Calculated properties

crystal  symmetry  theory  result  measured
ThGeO4  I41/a  r2SCAN  density 7.99 g/cm³; energy above competing phases -8 meV/atom; cohesive energy 6.54 eV/atom  density 7.98 g/cm³ (scheelite (α), directly measured density)
La2Te2S  Pnma  r2SCAN+rVV10  density 5.91 g/cm³; energy above competing phases 100 meV/atom; cohesive energy 5.32 eV/atom  -
Mg2PtGe2  C2/m, #12  r2SCAN  density 7.10 g/cm³; energy above competing phases 27 meV/atom; cohesive energy 3.85 eV/atom; states at Fermi level 0.27 per eV per atom  -
Ag24RhP7Te32  P1, #1  r2SCAN+rVV10  density 6.31 g/cm³; energy above competing phases 120 meV/atom; cohesive energy 2.89 eV/atom  -
NaBaScSi2O7  P21/m, #11  r2SCAN+rVV10  density 3.91 g/cm³; energy above competing phases -3 meV/atom; cohesive energy 6.34 eV/atom  -
MgNb2B6  P6/mmm, #191  r2SCAN  density 5.41 g/cm³; energy above competing phases 32 meV/atom; cohesive energy 6.34 eV/atom; states at Fermi level 0.29 per eV per atom  -
Ba5(AsO4)3F apatite  -  r2SCAN+rVV10  density 5.09 g/cm³; energy above competing phases 13 meV/atom; cohesive energy 5.33 eV/atom  -
alpha-YbAlB4  -  PBEsol  density 6.92 g/cm³; energy above competing phases -50 meV/atom; states at Fermi level 0.31 per eV per atom  -
Rb3FeCl5  I422, #97  r2SCAN+U+rVV10  density 3.05 g/cm³; energy above competing phases 15 meV/atom  -
D022 NbAl3  I4/mmm, #139  r2SCAN  density 4.58 g/cm³; energy above competing phases -79 meV/atom; cohesive energy 4.78 eV/atom; states at Fermi level 0.13 per eV per atom  NbAl3 (tetragonal, I4/mmm): density 4.46 g/cm³ (theoretical density)
Au9Sn  C2/m, #12  r2SCAN  density 17.36 g/cm³; energy above competing phases 32 meV/atom; cohesive energy 3.40 eV/atom; states at Fermi level 0.29 per eV per atom  -
W3Mo5  Pmm2  r2SCAN  density 13.60 g/cm³; energy above competing phases 7 meV/atom; cohesive energy 6.51 eV/atom; states at Fermi level 0.51 per eV per atom  -
inverse perovskite Sc3InN  -  r2SCAN+rVV10  density 5.00 g/cm³; energy above competing phases -115 meV/atom; cohesive energy 5.33 eV/atom; states at Fermi level 0.47 per eV per atom  -
Ba3Sc2O6  I4/mmm  r2SCAN+rVV10  density 5.44 g/cm³; energy above competing phases -6 meV/atom; cohesive energy 6.30 eV/atom  -
UCo5  R-3m  r2SCAN  density 11.23 g/cm³; energy above competing phases 35 meV/atom; cohesive energy 4.87 eV/atom; states at Fermi level 0.85 per eV per atom  -
V2OsC  P63/mmc, #194  r2SCAN  density 11.12 g/cm³; energy above competing phases 25 meV/atom; cohesive energy 6.74 eV/atom; states at Fermi level 0.55 per eV per atom  -